Calculated properties

With DFT (PBEsol), we obtain for Zn2SiO4 (I-42d, No. 122) (under uniaxial strain of -3% in the [001] direction, other dimensions fixed) an energy relative to the unstrained cell of 6.306 meV/atom and a uniaxial stress, positive in tension of -5.568 GPa.

Calculations on Ta3NbO10 (P1) (+3% uniaxial strain along [100], other dimensions held) with GW (G0W0 from PBEsol) yield a computed band gap of 4.32 eV.

Calculations on CsLiHgF6 (P-31m) with PET-MAD-S 1.6 (machine-learned potential) yield a bulk modulus of 17 GPa.

Calculations on Zn5HgSe3Te3 (P3m1) (at 1.5 GPa) with DFT-LDA yield a computed band gap of 0.24 eV.